Calculated properties

Crystal	Symmetry	Theory	Cell volume per atom [Å³ per atom]
MoC	Cmcm	HSE	11.0
ordered Ge0.75Sn0.25	C2/m, No. 12	PET-OMAD-S (machine-learned potential)	25.6
Ti-Ag compound TiAg2	I4/mmm, No. 139	GGA-PBEsol	16.4
ordered GaSb0.75As0.25	Cm, No. 8	optPBE-vdW	28.8